Calculated properties

| Compound | Symmetry | System | Theory | Remark | Result |
|---|---|---|---|---|---|
| a shorted capacitor of tetragonal (P4mm) BaTiO3 (001) between SrO-ended SrRuO3(001) electrodes | - | 21 cation planes thick, ending in TiO2, cubic perovskite SrRuO3 strained to fit the film, abrupt single-domain model | RPBE on r²SCAN+rVV10 geometries | the same calculation in HSE06 missed its lab check; a band edge may be pinned at the Fermi level | n-type Schottky barrier with polarisation pointing away from the interface 0.96 eV; conduction-band offset from the electrode Fermi level (P toward the interface) 0.17 eV; Φ_p (P pointing away from the interface) 0.93 eV; p-type Schottky barrier with polarisation pointing towards the interface 1.72 eV |
| the reaction MoOI2* → MoI2* + O* on Si-terminated tetragonal MoSi2(112) | - | - | RPBE//rev-vdW-DF2 | - | forward barrier E_a,fwd, referenced to the adsorbed reactant 0.31 eV |
| amorphous In-Ga-Zn oxide (In:Ga:Zn = 4:1:1) | - | O atom (bonded to 3 In and 1 Ga; to 2 In and 1 Ga without the defect; 3.63 Å from the defect) at interstitial H (charge -1; as a hydroxyl; nearest metals Ga at 2.4 Å, In at 2.6 Å, In at 2.7 Å, In at 2.8 Å and In at 3.2 Å) | LAK on r²SCAN geometries | such values missed their lab check; a learned potential made the glass; metals trap two of the electrons, and in HSE06 such forms are almost never as stable as charge +1; includes a lasting rearrangement of the glass; the sign means little, as η is near 1 | C_Q (e²qQ/h) of ¹⁷O -3.47 MHz |
| reaction [VOCl2(H2O)3]⁺(aq) ⇌ [VOCl2(OH)(H2O)2](aq) + H⁺(aq) | - | - | PBE0-D3(BJ)/SMD//B3LYP-D4 with no outer waters and a literature proton hydration energy | the same calculation in ωB97M-V/SMD missed its lab check; the method's mean absolute error on like measurements is 4.1 log units | −log K_a at 25 °C -11.1 |
| bare NiSi(010), in the setting Pnma, whose b is the shortest axis | - | Cl atom (bonded to Si of the surface) of reacted SiH2Cl2 (split into ClH2Si (on Ni and Si) and Cl (on Si)), coverage 0.89 per nm² | r²SCAN+rVV10 | the thin slab distorts; the surface is metastable, as it has a lower form; other products may be lower | Cl(adsorbate)-Si(surface) bond distance 2.11 Å; z coordinate relative to the highest non-hydrogen atom of the slab without adsorbate 2.0 Å |
| initially bare α-MoO3(010), after adsorbing 10.8 HF per nm² | - | reaction HF(g) → HF(surface, split or whole), 1.29 nm² cell | r²SCAN+rVV10 | not checked against measurements; a rebuilt layer, which a real surface needn't reach; the slab may be too thin | avg. reaction energy, zero to current coverage -0.54 eV; interval-averaged reaction energy (coverage from 7.0/nm² to the current coverage) -0.47 eV |
| an isolated pair of neutral Mo and Pd atoms | - | lowest electronic state found | scalar-relativistic r²SCAN | - | highest occupied molecular orbital energy at a separation of 0.3 Å -5.06 eV; highest occupied molecular orbital energy at a separation of 0.35 Å -3.75 eV; highest occupied molecular orbital energy at a separation of 0.4 Å -4.11 eV; highest occupied molecular orbital energy at a separation of 0.45 Å -3.97 eV; highest occupied molecular orbital energy at a separation of 0.5 Å -3.92 eV; highest occupied molecular orbital energy at a separation of 0.6 Å -4.33 eV |
| the reaction Ru(CH3C(O)CHC(CH2)O)(acac)(CO)2* → Ru(acac)(CO)2* + CH3C(O)CHC(CH2)O* on Ru(10-15) | - | acac: acetylacetonate | rev-vdW-DF2 | this method puts whole depositions too far uphill | ΔE_rxn (species adsorbed separately) -0.95 eV |
| a regular Zn-O bond near the interface of amorphous SiO2 on amorphous InGaZnO4 (model 2) | - | 0.1 Å into the amorphous SiO2 from interface 1, total charge 0, reaction: Zn-O + H2O → Zn-OH + H-O | r2SCAN | one path at one site in one model; not checked against measurements | reverse activation energy 0.66 eV |
| a-Ga2O3 | - | O atom (bonded to 3 Ga; 3.09 Å from the defect) at an O vacancy holding one H (charge -1; as H on metal; the missing O was bonded to 3 Ga; nearest metals Ga at 1.1 Å, Ga at 1.6 Å, Ga at 2.5 Å, Ga at 3.1 Å and Ga at 3.4 Å) | r2SCAN | such values missed their lab check; a learned potential made the glass; metals trap two of the electrons, and in HSE06 such forms are almost never as stable as charge +1 | C_Q (e²qQ/h) of ¹⁷O 5.71 MHz; electric field gradient asymmetry parameter 0.27 |
| amorphous In-Ga-Zn oxide (In:Ga:Zn = 5:1:6) | - | O atom (bonded to 3 In; 2.80 Å from the defect) at an O vacancy holding one H (charge -1; as H on metal; the missing O was bonded to 2 In and 2 Zn; nearest metals Zn at 1.8 Å, In at 2.0 Å, Zn at 2.3 Å, In at 2.7 Å and In at 3.7 Å) | r2SCAN | such values missed their lab check; a learned potential made the glass; it may ionize in a larger cell; metals trap two of the electrons, and in HSE06 such forms are almost never as stable as charge +1 | C_Q (e²qQ/h) of ¹⁷O 4.43 MHz; electric field gradient asymmetry parameter 0.31 |
| Si(111), with one H on each top Si atom, after adsorbing 3.5 H per nm² | - | removal of one surface atom as SiH2(g), 1.15 nm² cell | HSE06//r²SCAN+rVV10 | not checked against measurements; a rebuilt layer, which a real surface needn't reach; an upper bound | ΔE_removal at the most favorable site found, with any ligands drawn from the surface 4.25 eV |
| wurtzite ZnO | P63mc, no. 186 | pair made of a Cu atom occupying a Zn lattice site and a Zn-site vacancy, charge 0, spin 3/2, about C1 symmetry, nucleus: Cu with 4 O at 1.82 to 1.94 Å, part of the defect and with the most spin | DD-PBE0 on HSE06 geometries | sensitive to the k-mesh | Voronoi spin population of the atom 0.971 electrons |
| gas-phase reaction Ge2H6 + H2O → GeH3(OH) + GeH4 | - | - | PBE0-D3(BJ) | not checked against measurements | molar enthalpy of reaction, Δ_rH_m, at 298 K 21.4 kJ mol⁻¹; ΔS(298 K, 1 bar) for the reaction 2 J/(mol K) |
| breaking of the Sn-O bond in a cluster model of SnO2, Sn(OH)3-OSn(OH)3, on reaction with F⁻ in the aqueous phase | - | 3 further explicit waters, etchant at 1 mol/L, a path on which the metal first binds the new group | PBE0-D3(BJ)/SMD//B3LYP-D4 | this method missed its lab check; includes the metal's uptake of water; the metal may hold too few waters; forms with a further bridge, which can be much lower, were left out | Gibbs free energy of association of the separated reactants into the reactant complex at 25 °C -52.9 kJ mol⁻¹; Gibbs activation energy ΔG‡ of TS1 measured from the separate reactants (2 H transfers with formation of the Sn-F bond, 25 °C) -17.2 kJ mol⁻¹; G_rel of the intermediate after coordination of a new non-water ligand to the metal and before bond cleavage (25 °C, reference: separated reactants) -38.5 kJ mol⁻¹; Gibbs energy at 25 °C of the second transition state, where the tin–oxygen bond breaks, referenced to infinitely separated reactants -35.0 kJ mol⁻¹; G(product complex) − G(separated reactants) at 25 °C -60.9 kJ mol⁻¹ |
| InGaZnO4 | P2/m | W on In's site, with its cations ordered, on the In site with 6 O neighbours at a mean 2.19 Å, net spin 1 μB at charge +2 and 2 μB at charge +1 | r2SCAN | one charge would lose its carrier to a band; such values missed their lab check | Franck–Condon relaxation energy in charge state +2 after a vertical transition from charge state +1 0.81 eV; S_HR in charge state +2, from the geometry of charge state +1 17; ħω_eff, charge state q = +2, along the +2/+1 configuration coordinate 42 meV; ħω_eff, charge state q = +1, along the +2/+1 configuration coordinate 40 meV; photoluminescence linewidth at 0 K for recombination of a valence-band hole with the defect in charge state +1 0.47 eV |